tetragonal PtNi₃ (100) surface in I4/mmm, 7.2 Å film / HSEsol (remark: doubtful: the cells may be in different spin or electronic states, so their differences needn't come from the stated change) / electron work function 4.6 eV